Calculations on DyLuCu2O2Se2 [P4mm] with DFT-r2SCAN yield a nearest neighbours (Lu–O) of 2.19 Å, a nearest neighbours (Dy–O) of 2.23 Å and a nearest neighbours (Cu–Se) of 2.50 Å.